DFT results

| Crystal | Space group | Case | Method | Remark | Electron work function [eV] |
|---|---|---|---|---|---|
| Sc2RuCo | No. 225 | (110) surface, 11.0 Å film | r2SCAN | - | 3.98 |
| LaCu2 | - | slab cut parallel to the (110) plane, about 13 Å thick, with Ag for the outermost Cu | HSE06 | - | 3.35 |
| AuCu5Sn6 | No. 148 | (11-20) surface, 3.6 Å film | HSE06 | - | 4.37 |
| NbW2 | Cmmm | (010) surface, 13.5 Å film | r²SCAN+SOC | - | 4.64 |
| Ti6Ga2C | No. 225 | (111) surface, 9.4 Å film | PBEsol | - | 4.28 |
| Rh4CoAl5 | No. 123 | (110) surface, 8.3 Å film | LDA | doubtful | 4.95 |
| W2ReS3Se3 | Cm | sheet, 1 layer | r²SCAN+D3(BJ) | doubtful | 3.69 |
| Sc3BiTe2 | I4/mmm | (110) surface, 8.8 Å film | r²SCAN+D3(BJ)-ATM | - | 3.32 |
| Ta2PtPd4 | No. 12 | (100) surface, 8.9 Å film | r²SCAN+rVV10+SOC | - | 4.58 |
| AgSnCrSe3 | No. 63 | (010) surface, 14.4 Å film | PBEsol | - | 4.52 |
| Nb2CN | No. 194 | (11-20) surface, 6.2 Å film | r2SCAN | - | 3.69 |
| NbMoSi | P-62m | (10-10) surface, 17.9 Å film | TASK | - | 3.85 |